Calculated properties

At the DFT (PBEsol) level, O2Ti (C2/c) shows a shortest Ti nearest-neighbor distance of 1.801 Å.

At the r2SCAN meta-GGA level, ordered SrHf0.5Ti0.5O3 (Amm2) (Amm2 starting geometry) (remark: doubtful) shows a shortest Ti nearest-neighbor distance of 1.856 Å.